Relaxed structures from a DFT study of these cases:
- a 2-atom In cluster on α-cristobalite SiO2(101) with 2.4 OSiMe3 and 2.4 OH per nm²
- a single In adatom on α-cristobalite SiO2(101) with 2.4 OSiMe3 and 2.4 OH per nm²
- a 3-atom In cluster on α-cristobalite SiO2(101) with 2.4 OSiMe3 and 2.4 OH per nm²
- a 4-atom In cluster on α-cristobalite SiO2(101) with 2.4 OSiMe3 and 2.4 OH per nm²
- a 5-atom In cluster on α-cristobalite SiO2(101) with 2.4 OSiMe3 and 2.4 OH per nm²
- a 6-atom In cluster on α-cristobalite SiO2(101) with 2.4 OSiMe3 and 2.4 OH per nm²

They can include metastable forms and reference structures, such as a clean host or a free molecule. Learned potentials proposed many of the starting structures, and made any amorphous part.

A slab (C12H48In2O64Si36, net moment 2 μB), relaxed in PBEsol with the first 40 atoms held:
162
Lattice="12.8567 0 0 -2.0524 12.6918 0 0 0 30.6" pbc="T T F"
H 7.08 2.814 2
H 3.353 5.987 2
H -0.375 9.16 2
H 8.755 12.333 2
H 1.73 0.184 2.474
H 10.859 3.357 2.474
H 7.132 6.53 2.474
H 3.405 9.703 2.474
O 5.86 1.102 3.332
O 2.133 4.275 3.332
O 11.262 7.448 3.332
O 7.535 10.621 3.332
Si 6.589 2.542 3.355
Si 2.862 5.715 3.355
Si -0.866 8.888 3.355
Si 8.264 12.061 3.355
Si 2.254 0.294 3.843
O 9.266 0.518 3.774
Si 11.383 3.467 3.843
O 5.539 3.691 3.774
Si 7.656 6.64 3.843
O 1.812 6.864 3.774
Si 3.929 9.813 3.843
O 10.942 10.037 3.774
O 0 2.816 3.898
O 9.129 5.989 3.898
O 5.402 9.162 3.898
O 1.675 12.335 3.898
Si 5.232 0.017 4.345
O 2.383 1.84 4.29
Si 1.505 3.19 4.345
O 11.512 5.013 4.29
Si 10.634 6.363 4.345
O 7.785 8.186 4.29
Si 6.907 9.536 4.345
O 4.058 11.358 4.29
O 7.806 2.577 4.414
O 4.078 5.75 4.414
O 0.351 8.923 4.414
O 9.48 12.096 4.414
Si 9.106 1.721 4.846
Si 1.65 8.066 4.848
O 10.416 2.672 4.884
Si 5.38 4.891 4.859
O 6.688 5.848 4.882
O 2.961 9.016 4.883
Si 10.783 11.233 4.866
O -0.77 12.195 4.882
O 10.675 7.001 5.841
O 5.271 0.623 5.853
O 1.524 3.806 5.857
O 6.939 10.155 5.857
O 8.873 1.123 6.329
O 1.41 7.455 6.326
O 5.19 4.303 6.358
O 10.613 10.629 6.366
O 0.496 1.911 7.345
O 9.628 5.075 7.261
Si 10.258 6.567 7.346
O 5.853 8.247 7.272
O 2.111 11.441 7.323
Si 4.844 0.219 7.368
Si 1.136 3.4 7.381
Si 6.506 9.728 7.363
O 11.108 0.568 7.647
O 3.638 6.871 7.639
Si 9.61 1.167 7.768
O 7.39 3.772 7.764
Si 5.881 4.354 7.828
Si 2.156 7.514 7.762
O 3.758 1.283 7.924
O 9.137 7.577 7.938
O -0.093 10.081 7.879
Si -1.601 10.672 7.861
O 0.031 4.42 8.002
O 5.404 10.75 7.976
O 6.136 0.278 8.346
Si 12.551 0.891 8.32
Si 8.892 4.069 8.305
O 11.545 6.645 8.326
Si 5.085 7.233 8.282
O 2.3 9.033 8.309
O 9.725 2.679 8.353
O 2.428 3.488 8.352
O 5.955 5.87 8.416
O 7.77 9.768 8.375
Si 1.424 10.405 8.372
O -1.533 12.194 8.43
O 8.753 0.262 8.789
O 5.018 3.448 8.849
O 1.293 6.645 8.816
Si 3.652 2.571 8.903
Si -0.071 5.772 8.901
Si 9 8.865 8.923
O 10.355 9.762 8.858
Si 5.33 12.091 8.898
O 12.418 1.474 9.84
O 8.937 4.637 9.828
O 4.957 7.844 9.787
H 12.005 2.35 9.937
H 4.533 8.716 9.865
O 1.543 10.933 9.901
H 8.422 5.435 10.036
O 3.395 2.101 10.42
O 8.751 8.37 10.435
H 0.774 11.323 10.376
O -0.303 5.415 10.461
O 5.151 11.715 10.458
H 7.599 2.194 10.798
H 0.039 8.597 10.86
H 11.154 8.188 10.955
H 5.91 1.723 11.112
H 6.843 5.971 11.322
H 9.894 0.39 11.374
H 6.393 9.919 11.428
C 6.933 1.689 11.517
H 0.893 3.651 11.536
C -0.734 8.1 11.469
H 3.921 4.97 11.579
H 2.212 6.791 11.721
Si 5.446 12.633 11.838
Si -0.222 6.343 11.857
Si 8.035 8.091 11.919
In -1.732 11.557 11.892
H 0.775 1.945 12.011
Si 3.135 2.631 11.977
H 5.236 3.905 12.134
H 8.442 5.599 12.067
C 7.583 6.287 12.079
H 5.599 8.463 12.064
C 1.308 2.89 12.216
C 6.491 9.101 12.156
C 7.272 12.665 12.22
C 4.172 4.152 12.273
H -0.819 8.643 12.434
H 7.684 11.67 12.446
H 6.959 2.276 12.45
C 1.521 6.438 12.504
H 3.153 0.325 12.751
H 10.459 5.524 12.76
H 1.889 5.475 12.883
H 3.44 11.637 12.922
H 9.506 0.617 13.097
H 4.727 1.079 13.149
C 3.642 1.251 13.123
C 11.51 5.507 13.085
H 7.09 6.164 13.059
H 11.807 4.452 13.198
H 6.505 9.54 13.167
H 9.554 9.593 13.215
C 4.487 11.824 13.216
H 1.089 3.187 13.254
H 4.041 4.531 13.299
H 1.56 7.167 13.332
H 10.13 7.902 13.302
C 9.232 8.535 13.28
In 0.667 10.6 13.456
H 4.927 10.851 13.48
H 3.288 1.442 14.148
H 11.576 5.984 14.077
H 4.485 12.451 14.122
H 8.714 8.416 14.247

A slab (C12H48In2O64Si36, net moment 2 μB), relaxed in rev-vdW-DF2 with the first 40 atoms held:
162
Lattice="12.8567 0 0 -2.0524 12.6918 0 0 0 30.6" pbc="T T F"
H 7.08 2.814 2
H 3.353 5.987 2
H -0.375 9.16 2
H 8.755 12.333 2
H 1.73 0.184 2.474
H 10.859 3.357 2.474
H 7.132 6.53 2.474
H 3.405 9.703 2.474
O 5.86 1.102 3.332
O 2.133 4.275 3.332
O 11.262 7.448 3.332
O 7.535 10.621 3.332
Si 6.589 2.542 3.355
Si 2.862 5.715 3.355
Si -0.866 8.888 3.355
Si 8.264 12.061 3.355
Si 2.254 0.294 3.843
O 9.266 0.518 3.774
Si 11.383 3.467 3.843
O 5.539 3.691 3.774
Si 7.656 6.64 3.843
O 1.812 6.864 3.774
Si 3.929 9.813 3.843
O 10.942 10.037 3.774
O 0 2.816 3.898
O 9.129 5.989 3.898
O 5.402 9.162 3.898
O 1.675 12.335 3.898
Si 5.232 0.017 4.345
O 2.383 1.84 4.29
Si 1.505 3.19 4.345
O 11.512 5.013 4.29
Si 10.634 6.363 4.345
O 7.785 8.186 4.29
Si 6.907 9.536 4.345
O 4.058 11.358 4.29
O 7.806 2.577 4.414
O 4.078 5.75 4.414
O 0.351 8.923 4.414
O 9.48 12.096 4.414
Si 9.104 1.72 4.85
O 10.418 2.672 4.893
Si 5.379 4.888 4.866
O 6.689 5.848 4.892
Si 1.648 8.062 4.855
O 2.963 9.015 4.893
Si 10.781 11.23 4.873
O -0.768 12.194 4.892
O 5.267 0.638 5.849
O 10.676 7.014 5.839
O 1.534 3.82 5.854
O 6.925 10.161 5.861
O 8.862 1.108 6.328
O 1.403 7.44 6.332
O 5.189 4.281 6.361
O 10.606 10.609 6.369
O 9.575 5.098 7.237
O 0.457 1.927 7.315
Si 10.217 6.59 7.337
O 5.8 8.269 7.284
O 2.076 11.452 7.306
Si 4.804 0.239 7.355
Si 1.1 3.419 7.369
Si 6.461 9.753 7.368
O 11.094 0.53 7.659
O 3.615 6.834 7.68
Si 9.604 1.161 7.767
O 7.378 3.73 7.807
Si 5.871 4.336 7.839
Si 2.137 7.502 7.777
O 3.699 1.307 7.879
O -0.02 4.452 7.947
O 9.089 7.618 7.898
O -0.105 10.049 7.906
Si -1.61 10.663 7.868
O 5.355 10.789 7.965
Si 12.547 0.887 8.305
O 9.755 2.687 8.322
Si 8.893 4.066 8.299
Si 5.072 7.221 8.296
O 2.31 9.033 8.299
O 6.082 0.318 8.354
O 2.367 3.505 8.382
O 5.97 5.868 8.398
O 11.483 6.661 8.352
O 7.715 9.797 8.401
Si 1.422 10.401 8.369
O -1.511 12.199 8.408
O 8.716 0.292 8.795
O 1.241 6.664 8.834
Si 3.602 2.571 8.896
O 4.971 3.455 8.856
Si -0.121 5.775 8.894
Si 8.955 8.883 8.921
O 10.315 9.783 8.871
Si 5.283 12.127 8.899
O 12.424 1.48 9.826
O 8.978 4.648 9.822
O 4.964 7.812 9.816
H 11.983 2.341 9.935
H 4.485 8.65 9.933
O 1.564 10.934 9.9
H 8.436 5.425 10.04
O 3.354 2.054 10.406
O -0.341 5.361 10.444
O 8.71 8.345 10.423
H 0.834 11.402 10.358
O 5.106 11.78 10.468
H 7.615 2.275 10.679
H -0.085 8.51 10.844
H 11.033 8.107 10.916
H 5.922 1.836 11.001
H 6.663 6.044 11.083
H 6.322 9.906 11.235
H 9.881 0.522 11.274
H 3.699 5.056 11.27
C 6.94 1.809 11.414
C -0.869 8.027 11.449
H 0.792 3.536 11.494
Si 7.495 0.064 11.805
H 5.121 4.127 11.793
Si 3.114 2.708 11.928
Si -0.363 6.269 11.859
C 7.301 6.303 11.943
H 2.069 6.771 11.874
Si 7.91 8.074 11.874
In -1.796 11.555 11.906
C 4.059 4.32 12.007
C 9.337 0.115 12.14
H 0.806 1.871 12.105
H 8.103 5.557 12.052
C 6.469 9.239 12.094
C 1.275 2.862 12.214
H 5.535 8.675 12.245
H 6.966 2.438 12.319
H -0.968 8.585 12.399
H 7.712 11.82 12.37
H 10.304 5.312 12.556
C 1.34 6.409 12.617
H 6.662 6.213 12.839
H 3.396 0.486 12.934
H 9.537 0.774 13.002
H 3.993 4.784 13.003
C 11.312 5.366 12.992
H 1.712 5.468 13.037
H 6.637 9.864 12.983
H 3.463 11.814 12.969
H 11.664 4.334 13.139
C 3.758 1.497 13.197
H 1.068 3.223 13.233
C 4.511 12.008 13.242
H 4.851 1.461 13.253
H 9.933 7.672 13.329
C 9.086 8.366 13.303
H 9.479 9.398 13.305
H 1.306 7.151 13.433
In 0.641 10.589 13.547
H 4.95 11.05 13.549
H 11.242 5.843 13.982
H 4.52 12.678 14.115
H 3.368 1.748 14.196
H 8.518 8.236 14.239

A slab (C12H48In2O64Si36, net moment 2 μB), relaxed in PBEsol with the first 40 atoms held:
162
Lattice="12.8567 0 0 -2.0524 12.6918 0 0 0 30.6" pbc="T T F"
H 7.08 2.814 2
H 3.353 5.987 2
H -0.375 9.16 2
H 8.755 12.333 2
H 1.73 0.184 2.474
H 10.859 3.357 2.474
H 7.132 6.53 2.474
H 3.405 9.703 2.474
O 5.86 1.102 3.332
O 2.133 4.275 3.332
O 11.262 7.448 3.332
O 7.535 10.621 3.332
Si 6.589 2.542 3.355
Si 2.862 5.715 3.355
Si -0.866 8.888 3.355
Si 8.264 12.061 3.355
Si 2.254 0.294 3.843
O 9.266 0.518 3.774
Si 11.383 3.467 3.843
O 5.539 3.691 3.774
Si 7.656 6.64 3.843
O 1.812 6.864 3.774
Si 3.929 9.813 3.843
O 10.942 10.037 3.774
O 0 2.816 3.898
O 9.129 5.989 3.898
O 5.402 9.162 3.898
O 1.675 12.335 3.898
Si 5.232 0.017 4.345
O 2.383 1.84 4.29
Si 1.505 3.19 4.345
O 11.512 5.013 4.29
Si 10.634 6.363 4.345
O 7.785 8.186 4.29
Si 6.907 9.536 4.345
O 4.058 11.358 4.29
O 7.806 2.577 4.414
O 4.078 5.75 4.414
O 0.351 8.923 4.414
O 9.48 12.096 4.414
Si 1.65 8.067 4.846
Si 9.106 1.72 4.852
O 10.417 2.672 4.883
Si 5.379 4.891 4.859
O 6.688 5.846 4.882
O 2.962 9.016 4.883
Si 10.781 11.233 4.863
O -0.77 12.195 4.883
O 10.68 6.988 5.846
O 6.96 10.159 5.85
O 5.273 0.621 5.855
O 1.513 3.806 5.862
O 8.889 1.132 6.344
O 1.402 7.469 6.326
O 5.179 4.302 6.356
O 10.598 10.623 6.357
O 5.908 8.217 7.249
O 0.51 1.905 7.349
O 9.677 5.05 7.296
Si 6.534 9.708 7.348
O 2.132 11.415 7.306
Si 4.855 0.197 7.368
Si 1.151 3.394 7.393
Si 10.293 6.549 7.357
O 3.658 6.902 7.58
O 11.11 0.594 7.698
O 7.4 3.792 7.719
Si 2.17 7.518 7.749
Si 9.598 1.163 7.8
Si 5.884 4.346 7.819
O -0.09 10.066 7.827
Si -1.597 10.658 7.841
O 3.766 1.247 7.942
O 5.411 10.714 7.942
O 9.166 7.551 7.954
O 0.051 4.39 8.064
O 6.149 0.245 8.343
Si 12.576 0.883 8.326
O 2.461 3.47 8.34
Si 8.881 4.072 8.323
O 11.59 6.635 8.323
Si 5.096 7.233 8.255
O 2.288 9.026 8.335
O 9.677 2.662 8.422
O 5.933 5.856 8.425
O 7.796 9.756 8.361
Si 1.413 10.4 8.353
O -1.516 12.181 8.404
O 8.754 0.216 8.798
O 5.05 3.41 8.837
O 1.346 6.608 8.795
Si 3.676 2.548 8.905
Si -0.035 5.768 8.927
Si 9.023 8.854 8.918
O 10.37 9.757 8.851
Si 5.333 12.038 8.885
O 4.936 7.865 9.747
O 8.861 4.665 9.838
H 4.547 8.755 9.809
O 12.515 1.428 9.87
O 1.469 10.974 9.871
H 12.046 2.266 10.031
H 8.474 5.546 9.973
H 0.654 11.337 10.284
O 3.42 2.098 10.43
O 8.757 8.361 10.424
O 5.136 11.589 10.422
O -0.245 5.492 10.51
H 0.174 8.632 10.49
H 7.679 1.987 10.917
H 11.341 8.326 10.961
H 5.938 1.642 11.074
H 2.477 6.806 11.302
C -0.472 8.26 11.302
H 4.159 4.971 11.464
C 6.916 1.521 11.563
H 1.049 3.819 11.568
H 6.336 9.758 11.674
H 7.752 12.644 11.658
Si 0.055 6.544 11.797
In -1.499 12.058 11.849
H 5.8 8.079 11.863
Si 5.288 12.424 11.872
Si 3.264 2.686 11.983
H 5.423 3.855 12.037
H 7.413 5.876 11.992
Si 8.256 8.207 12.005
H 0.868 2.133 12.083
H 9.189 5.87 12.122
C 4.378 4.169 12.185
C 1.872 6.612 12.2
C 6.52 8.825 12.224
H -0.335 8.954 12.15
C 1.454 3.06 12.255
C 8.277 6.395 12.439
H 6.908 2.085 12.51
C 7.056 12.365 12.466
H 2.237 5.691 12.674
H 3.12 11.512 12.66
H 9.459 10.241 12.751
H 2.047 7.444 12.903
H 7.354 11.379 12.851
H 3.202 0.416 12.987
H 10.885 5.962 13.149
H 10.441 8.782 13.091
C 9.419 9.187 13.091
C 4.146 11.551 13.055
H 4.817 1.149 13.195
C 3.739 1.358 13.195
H 4.291 4.592 13.199
H 4.493 10.515 13.201
H 9.251 0.408 13.278
H 1.279 3.396 13.292
C -0.881 5.897 13.272
H 6.327 9.008 13.293
H -0.627 4.845 13.474
H 8.185 6.274 13.531
H 4.12 12.043 14.04
H 9.052 9.191 14.131
In 12.414 0.91 14.208
H 3.449 1.671 14.213
H -0.609 6.485 14.164

A slab (C12H48In2O64Si36, net moment 2 μB), relaxed in rev-vdW-DF2 with the first 40 atoms held:
162
Lattice="12.8567 0 0 -2.0524 12.6918 0 0 0 30.6" pbc="T T F"
H 7.08 2.814 2
H 3.353 5.987 2
H -0.375 9.16 2
H 8.755 12.333 2
H 1.73 0.184 2.474
H 10.859 3.357 2.474
H 7.132 6.53 2.474
H 3.405 9.703 2.474
O 5.86 1.102 3.332
O 2.133 4.275 3.332
O 11.262 7.448 3.332
O 7.535 10.621 3.332
Si 6.589 2.542 3.355
Si 2.862 5.715 3.355
Si -0.866 8.888 3.355
Si 8.264 12.061 3.355
Si 2.254 0.294 3.843
O 9.266 0.518 3.774
Si 11.383 3.467 3.843
O 5.539 3.691 3.774
Si 7.656 6.64 3.843
O 1.812 6.864 3.774
Si 3.929 9.813 3.843
O 10.942 10.037 3.774
O 0 2.816 3.898
O 9.129 5.989 3.898
O 5.402 9.162 3.898
O 1.675 12.335 3.898
Si 5.232 0.017 4.345
O 2.383 1.84 4.29
Si 1.505 3.19 4.345
O 11.512 5.013 4.29
Si 10.634 6.363 4.345
O 7.785 8.186 4.29
Si 6.907 9.536 4.345
O 4.058 11.358 4.29
O 7.806 2.577 4.414
O 4.078 5.75 4.414
O 0.351 8.923 4.414
O 9.48 12.096 4.414
Si 9.105 1.718 4.857
O 10.418 2.672 4.893
Si 5.378 4.888 4.864
O 6.689 5.847 4.892
Si 1.648 8.064 4.853
O 2.964 9.015 4.892
Si 10.781 11.23 4.872
O -0.768 12.194 4.893
O 10.674 7.009 5.841
O 5.262 0.638 5.85
O 1.515 3.818 5.861
O 6.954 10.166 5.852
O 8.882 1.11 6.342
O 1.4 7.447 6.33
O 5.176 4.28 6.355
O 10.6 10.605 6.365
O 5.86 8.234 7.248
O 0.469 1.921 7.333
O 9.63 5.076 7.272
Si 10.251 6.579 7.348
Si 6.49 9.728 7.347
O 2.092 11.426 7.287
Si 4.812 0.215 7.356
Si 1.115 3.412 7.388
O 3.644 6.85 7.62
O 11.1 0.54 7.713
O 7.396 3.738 7.741
Si 9.597 1.147 7.798
Si 5.884 4.323 7.819
Si 2.163 7.5 7.76
O 3.706 1.264 7.914
O 9.118 7.592 7.925
O -0.1 10.03 7.875
Si -1.604 10.649 7.858
O 5.358 10.749 7.912
O 0.003 4.42 8.028
O 6.098 0.281 8.347
Si 12.572 0.874 8.32
Si 8.888 4.06 8.307
O 11.536 6.666 8.335
Si 5.096 7.212 8.261
O 2.312 9.023 8.313
O 9.721 2.664 8.382
O 2.407 3.487 8.371
O 5.969 5.848 8.4
O 7.732 9.784 8.391
Si 1.42 10.39 8.353
O -1.488 12.186 8.393
O 8.717 0.238 8.804
O 5.015 3.413 8.835
O 1.302 6.627 8.813
Si 3.634 2.553 8.901
Si -0.085 5.784 8.92
Si 8.97 8.875 8.925
O 10.322 9.784 8.87
Si 5.286 12.064 8.875
O 8.895 4.651 9.829
O 4.961 7.826 9.768
O 12.512 1.435 9.866
H 4.519 8.688 9.863
O 1.522 10.963 9.874
H 12.024 2.262 10.029
H 8.449 5.499 9.987
H 0.741 11.383 10.295
O 3.401 2.084 10.431
O 8.7 8.349 10.425
O 5.085 11.621 10.416
O -0.303 5.486 10.5
H 0.03 8.62 10.471
H 7.724 2.041 10.788
H 11.197 8.308 10.925
H 5.978 1.748 10.953
H 4.009 5.107 11.156
C -0.623 8.255 11.278
C 6.949 1.622 11.449
H 2.353 6.878 11.411
H 9.785 0.01 11.542
H 1.003 3.82 11.464
H 6.252 9.772 11.502
H 5.368 4.099 11.7
H 7.102 5.915 11.728
Si -0.085 6.545 11.802
Si 5.278 12.52 11.83
Si 3.27 2.829 11.928
C 4.325 4.376 11.915
In -1.468 12.062 11.917
H 5.639 8.203 12.05
Si 8.109 8.166 11.979
H 0.907 2.186 12.141
H -0.503 8.954 12.122
C 1.447 3.148 12.211
H 8.822 5.739 12.169
C 6.43 8.946 12.201
C 7.919 6.34 12.332
C 1.715 6.688 12.288
H 6.954 2.226 12.37
C 7.066 12.451 12.381
H 3.095 11.701 12.669
H 2.099 5.804 12.81
H 7.372 11.475 12.776
H 4.304 4.878 12.895
H 9.465 10.031 12.89
H 10.698 5.812 12.982
H 1.825 7.55 12.965
C 4.121 11.727 13.064
H 9.298 0.51 13.169
H 3.399 0.665 13.152
H 1.272 3.569 13.214
C 11.769 5.854 13.218
H 10.293 8.48 13.193
C 9.313 8.973 13.166
H 6.342 9.337 13.225
H 4.934 1.559 13.302
C 3.843 1.666 13.27
H 4.433 10.691 13.257
H 7.624 6.214 13.386
H -0.764 4.834 13.471
H 4.108 12.265 14.024
H -0.964 6.478 14.118
H 3.511 2.052 14.248
H 8.893 8.955 14.185
In 12.509 0.912 14.408

A slab (C12H48In3O64Si36, net moment 1 μB), relaxed in r2SCAN+rVV10 with the first 40 atoms held:
163
Lattice="12.8567 0 0 -2.0524 12.6918 0 0 0 30.6" pbc="T T F"
H 7.08 2.814 2
H 3.353 5.987 2
H -0.375 9.16 2
H 8.755 12.333 2
H 1.73 0.184 2.474
H 10.859 3.357 2.474
H 7.132 6.53 2.474
H 3.405 9.703 2.474
O 5.86 1.102 3.332
O 2.133 4.275 3.332
O 11.262 7.448 3.332
O 7.535 10.621 3.332
Si 6.589 2.542 3.355
Si 2.862 5.715 3.355
Si -0.866 8.888 3.355
Si 8.264 12.061 3.355
Si 2.254 0.294 3.843
O 9.266 0.518 3.774
Si 11.383 3.467 3.843
O 5.539 3.691 3.774
Si 7.656 6.64 3.843
O 1.812 6.864 3.774
Si 3.929 9.813 3.843
O 10.942 10.037 3.774
O 0 2.816 3.898
O 9.129 5.989 3.898
O 5.402 9.162 3.898
O 1.675 12.335 3.898
Si 5.232 0.017 4.345
O 2.383 1.84 4.29
Si 1.505 3.19 4.345
O 11.512 5.013 4.29
Si 10.634 6.363 4.345
O 7.785 8.186 4.29
Si 6.907 9.536 4.345
O 4.058 11.358 4.29
O 7.806 2.577 4.414
O 4.078 5.75 4.414
O 0.351 8.923 4.414
O 9.48 12.096 4.414
Si 9.101 1.72 4.84
Si 5.375 4.893 4.843
Si 1.647 8.07 4.833
O 10.411 2.668 4.867
O 6.682 5.843 4.865
O 2.957 9.014 4.866
Si 10.78 11.235 4.86
O -0.774 12.192 4.864
O 1.528 3.816 5.848
O 10.68 6.993 5.833
O 6.973 10.161 5.835
O 5.26 0.599 5.854
O 8.868 1.126 6.319
O 5.163 4.296 6.325
O 1.395 7.473 6.303
O 10.616 10.662 6.366
O 0.539 1.843 7.226
O 9.636 5.04 7.218
O 5.89 8.209 7.186
Si 1.157 3.336 7.345
Si 10.276 6.523 7.322
Si 6.52 9.691 7.31
O 2.164 11.369 7.317
Si 4.855 0.161 7.36
O 11.091 0.613 7.639
O 3.639 6.92 7.568
O 7.375 3.784 7.677
Si 2.138 7.484 7.729
Si 9.578 1.156 7.764
Si 5.865 4.335 7.778
O 3.766 1.201 7.936
O 9.177 7.534 7.934
O -0.117 10.13 7.891
Si -1.63 10.687 7.871
O 5.401 10.706 7.875
O 0.019 4.274 8.033
Si 12.554 0.911 8.245
Si 5.092 7.23 8.2
O 6.155 0.229 8.318
O 2.436 3.394 8.323
Si 8.856 4.066 8.254
O 11.573 6.535 8.278
O 7.764 9.717 8.331
O 9.637 2.657 8.367
O 5.909 5.846 8.364
O 2.185 8.969 8.365
Si 1.408 10.396 8.374
O -1.613 12.197 8.468
O 1.325 6.492 8.696
O 8.755 0.188 8.751
O 5.029 3.39 8.772
O 10.324 9.751 8.826
Si 5.336 12.012 8.828
Si 3.678 2.51 8.874
Si -0.052 5.671 8.864
Si 8.995 8.833 8.888
H 12.216 2.646 9.571
O 12.443 1.711 9.681
O 8.852 4.7 9.745
O 4.979 7.875 9.681
H 4.578 8.745 9.78
O 1.538 11.072 9.832
H 8.487 5.582 9.865
H -0.151 8.423 10.112
O 5.147 11.521 10.346
O 3.476 2.102 10.413
O -0.236 5.391 10.441
O 8.692 8.32 10.372
H 0.821 11.077 10.49
H 7.886 1.797 10.847
H 11.139 8.067 10.825
H 6.124 1.675 10.915
C -0.65 8.123 11.037
H 4.206 5.092 11.072
H 2.42 6.954 11.085
H 1.134 3.777 11.446
C 7.045 1.45 11.456
H 5.546 4.063 11.578
H 6.202 9.545 11.605
Si 0.038 6.517 11.662
C 4.526 4.368 11.824
H -0.492 8.938 11.751
Si 5.177 12.322 11.805
Si 3.427 2.864 11.887
H 7.48 5.785 11.93
H 5.778 7.87 11.933
H 7.626 12.026 11.868
C 1.854 6.749 11.996
Si 8.223 8.137 11.952
H 9.237 5.837 12.055
In 11.499 1.505 12.158
C 1.636 3.218 12.234
C 6.461 8.674 12.206
H 1.156 2.232 12.321
H 2.856 11.686 12.283
In -1.286 12.025 12.286
H 7.061 2.042 12.375
C 8.319 6.328 12.377
H 2.308 5.894 12.495
H 9.409 10.189 12.636
C 6.835 12.055 12.626
H 1.969 7.615 12.657
H 4.55 4.88 12.79
C 3.811 11.544 12.797
H 3.996 10.469 12.87
H 10.389 8.761 13.016
C 9.373 9.159 13.009
H 3.441 0.741 13.125
H 10.964 5.952 13.134
H 5.039 1.488 13.219
C 3.972 1.694 13.223
H 1.49 3.732 13.185
C -0.807 5.929 13.207
H 6.899 11.13 13.195
H 9.098 0.192 13.308
H 6.295 8.919 13.259
H -0.517 4.905 13.451
H 8.234 6.2 13.461
H 3.733 11.944 13.81
H -0.513 6.568 14.046
H 9.018 9.199 14.042
In 0.527 10.555 14.048
H 3.71 2.112 14.199

A slab (C12H48In3O64Si36, net moment 1 μB), relaxed in r2SCAN+rVV10 with the first 40 atoms held:
163
Lattice="12.8567 0 0 -2.0524 12.6918 0 0 0 30.6" pbc="T T F"
H 7.08 2.814 2
H 3.353 5.987 2
H -0.375 9.16 2
H 8.755 12.333 2
H 1.73 0.184 2.474
H 10.859 3.357 2.474
H 7.132 6.53 2.474
H 3.405 9.703 2.474
O 5.86 1.102 3.332
O 2.133 4.275 3.332
O 11.262 7.448 3.332
O 7.535 10.621 3.332
Si 6.589 2.542 3.355
Si 2.862 5.715 3.355
Si -0.866 8.888 3.355
Si 8.264 12.061 3.355
Si 2.254 0.294 3.843
O 9.266 0.518 3.774
Si 11.383 3.467 3.843
O 5.539 3.691 3.774
Si 7.656 6.64 3.843
O 1.812 6.864 3.774
Si 3.929 9.813 3.843
O 10.942 10.037 3.774
O 0 2.816 3.898
O 9.129 5.989 3.898
O 5.402 9.162 3.898
O 1.675 12.335 3.898
Si 5.232 0.017 4.345
O 2.383 1.84 4.29
Si 1.505 3.19 4.345
O 11.512 5.013 4.29
Si 10.634 6.363 4.345
O 7.785 8.186 4.29
Si 6.907 9.536 4.345
O 4.058 11.358 4.29
O 7.806 2.577 4.414
O 4.078 5.75 4.414
O 0.351 8.923 4.414
O 9.48 12.096 4.414
Si 9.102 1.721 4.839
Si 5.376 4.893 4.844
Si 1.647 8.068 4.837
O 10.411 2.67 4.868
O 6.682 5.845 4.867
O 2.957 9.014 4.868
Si 10.78 11.235 4.86
O -0.773 12.193 4.866
O 5.266 0.617 5.845
O 10.674 7.004 5.828
O 6.958 10.165 5.836
O 1.523 3.805 5.851
O 8.875 1.129 6.32
O 5.171 4.298 6.329
O 1.41 7.468 6.311
O 10.619 10.649 6.362
O 9.634 5.067 7.233
O 5.869 8.239 7.219
Si 4.846 0.199 7.35
O 0.525 1.877 7.305
Si 10.263 6.554 7.321
Si 6.508 9.719 7.32
O 2.148 11.409 7.315
Si 1.143 3.368 7.362
O 11.1 0.608 7.642
O 3.639 6.912 7.614
O 7.383 3.781 7.691
Si 2.143 7.505 7.744
Si 9.596 1.169 7.761
Si 5.877 4.345 7.782
O 3.757 1.252 7.9
O 9.151 7.563 7.915
O -0.108 10.119 7.889
Si -1.621 10.688 7.863
O 5.395 10.74 7.891
O 0.02 4.35 8.002
Si 5.098 7.234 8.228
O 6.144 0.271 8.31
Si 12.549 0.907 8.3
O 2.433 3.453 8.33
Si 8.868 4.073 8.259
O 11.557 6.598 8.281
O 2.22 9.004 8.343
O 7.759 9.754 8.334
O 9.669 2.674 8.357
O 5.938 5.861 8.358
Si 1.413 10.415 8.365
O -1.587 12.195 8.451
O 1.305 6.561 8.74
O 8.75 0.227 8.754
O 5.027 3.423 8.786
O 10.328 9.76 8.824
Si 5.327 12.06 8.826
Si 3.669 2.546 8.858
Si -0.07 5.722 8.859
Si 8.988 8.858 8.878
O 5.004 7.852 9.726
O 12.416 1.57 9.782
H 12.056 2.464 9.823
O 8.865 4.685 9.761
H 4.593 8.716 9.838
O 1.54 11.088 9.827
H 8.434 5.533 9.906
H -0.098 8.458 10.181
O 3.461 2.101 10.386
O -0.287 5.419 10.429
O 8.692 8.345 10.366
O 5.133 11.614 10.359
H 0.839 11.053 10.497
H 7.703 2.005 10.735
H 11.141 8.158 10.8
H 5.97 1.709 10.907
C -0.66 8.158 11.069
H 4.092 5.088 11.156
H 2.348 6.915 11.259
C 6.938 1.585 11.396
H 1.089 3.865 11.382
H 6.296 9.769 11.473
H 9.752 0.079 11.608
H 5.422 4.066 11.7
Si -0.065 6.51 11.683
H 7.164 5.948 11.766
H -0.508 8.948 11.812
Si 5.263 12.492 11.765
H 0.991 2.194 11.905
Si 3.312 2.829 11.866
C 4.387 4.349 11.905
Si 8.162 8.19 11.926
H 5.703 8.209 12.028
C 1.497 3.15 12.096
H 8.896 5.784 12.085
C 1.733 6.681 12.131
C 6.485 8.955 12.172
H 6.945 2.187 12.309
C 8.01 6.376 12.313
In -1.163 11.942 12.416
C 7.019 12.435 12.399
H 3.069 11.702 12.469
H 2.14 5.79 12.608
H 9.548 10.077 12.687
H 7.345 11.454 12.741
H 1.841 7.509 12.841
H 4.359 4.837 12.882
C 4.061 11.684 12.932
H 3.397 0.632 12.971
H 10.759 5.855 12.953
C 9.398 9.046 13.034
H 1.262 3.491 13.107
C 11.831 5.889 13.146
H 10.368 8.55 13.051
H 4.337 10.639 13.089
H 9.146 0.446 13.237
C 3.825 1.62 13.184
H 6.398 9.348 13.188
H 4.904 1.503 13.255
In 11.847 1.325 13.447
H -0.712 4.878 13.418
H 7.792 6.248 13.378
H 4.003 12.174 13.905
H -0.861 6.532 14.015
In 0.78 10.426 14.015
H 9.025 9.098 14.06
H 3.452 1.941 14.16
